DFT results

m-HfO₂, (W_Hf + Lu_Hf) complex, charge +1, atom: O with 1 W at 1.86 Å, 1 Hf at 2.19 Å and 1 Lu at 2.35 Å, 1.9 Å from the defect by PBEsol ΔSCF on r2SCAN geometries (remark: such values missed their lab check) → ΔE_B(O 1s) relative to the same site in the perfect lattice 0.80 eV, O 1s XPS chemical shift vs. the mean of all oxygen sites in the defect-free crystal 0.56 eV
amorphous In-Ga-Zn oxide (In:Ga:Zn = 1:3:6), O atom (of a hydroxyl; neighbours Zn at 1.98 Å (which has 4 O), Zn at 2.05 Å (4 O), Zn at 2.08 Å (4 O); H at 0.997 Å; 1.0 Å from the defect) at interstitial H (charge +1; as a hydroxyl; nearest metals Zn at 2.4 Å, Zn at 2.4 Å, Zn at 2.5 Å, Ga at 2.6 Å and Zn at 2.6 Å) by r2SCAN ΔSCF (remark: a learned potential made the glass; without the cell's charged background, about 0.2 eV higher per unit of positive charge) → O 1s binding energy relative to the average for oxygen in the defect-free film 1.15 eV
gallium zinc oxide (amorphous, 1 Ga per 5 Zn), O atom (of a hydroxyl; neighbours Ga at 1.90 Å (which has 4 O), Zn at 2.08 Å (4 O), Zn at 2.26 Å (5 O); H at 1.012 Å; 1.01 Å from the defect) at interstitial H (charge +1; as a hydroxyl; nearest metals Ga at 2.4 Å, Zn at 2.4 Å, Zn at 2.5 Å, Ga at 2.6 Å and Zn at 2.7 Å) by r2SCAN ΔSCF (remark: a learned potential made the glass; without the cell's charged background, about 0.2 eV higher per unit of positive charge) → O 1s binding energy relative to the average for oxygen in the defect-free film 1.49 eV
monoclinic ZrO2(010) between TiN(001) electrodes with 5.5 more O per nm², O atom (bonded to 2 Zr at 1.99 to 2.18 Å and 1 La at 2.19 Å; bonded to the added La; 2.6 Å into the monoclinic ZrO2(010) from the electrode's outer plane) at La on Ti's site (0.6 Å outside the electrode's outer plane) in a stack by PBEsol ΔSCF on r2SCAN geometries (remark: atoms' shifts narrowly missed their lab check; one small model of the interface) → O 1s chemical shift relative to the same atom in the absence of the defect 0.03 eV, initial-state contribution to the O 1s core-level shift relative to the same atom without the defect -0.38 eV, contribution of final-state screening to the oxygen 1s XPS shift compared with the same atom without the defect 0.41 eV
a-ZrO₂/a-Al₂O₃ stack, O atom (bonded to 3 Al at 1.76 to 1.90 Å; 2.6 Å from the defect's centre; 3.0 Å into the amorphous Al2O3 from the interface) at interstitial H (charge -1; 3.1 Å into the amorphous Al2O3 from the interface) in a stack by HSE06 ΔSCF (remark: atoms' shifts narrowly missed their lab check; one small model of the interface; includes a wider rearrangement of the stack) → O 1s chemical shift relative to the same atom in the absence of the defect -0.67 eV
HfZrO4 (Pc), Sc on Hf's site next to Sr on Hf's site, polar orthorhombic phase, Hf and Zr in alternate (001) planes, charge -1, atom: O with 1 O at 1.49 Å, 1 Sc at 2.12 Å, 1 Zr at 2.16 Å and 1 Sr at 2.53 Å, 2.1 Å from the defect by PBEsol ΔSCF on r2SCAN geometries (remark: such values missed their lab check; less sure, as charge may have moved towards the hole) → ΔE_B(O 1s) relative to the same site in the perfect lattice 2.60 eV, O 1s XPS chemical shift vs. the mean of all oxygen sites in the defect-free crystal 2.37 eV
indium zinc oxide (amorphous, 1 In per 3 Zn), O atom (neighbours Zn at 1.88 Å (which has 4 O), Zn at 1.95 Å (4 O), Zn at 1.96 Å (4 O)), sample 5, generated by quenching, no defect introduced by r2SCAN ΔSCF (remark: not checked against measurements; a learned potential made the glass) → O 1s binding energy relative to the average for oxygen in the defect-free film -0.24 eV
a-SiO₂ on a-InGaZnO₄ (model 2), O atom (bonded to 2 Ga at 1.83 to 1.85 Å and 1 Zn at 2.11 Å; 2.6 Å from the defect's centre; 3.2 Å into the amorphous InGaZnO4 from the interface) at an O vacancy with 2 N in place of 2 O beside it (charge +6; 4.0 Å into the amorphous InGaZnO4 from the interface) in a stack by HSE06 ΔSCF (remark: atoms' shifts narrowly missed their lab check; one small model of the interface; includes a wider rearrangement of the stack; an unsure alignment; atoms move off their sites; the defect has rebonded away from its first site) → O 1s chemical shift relative to the same atom in the absence of the defect 2.01 eV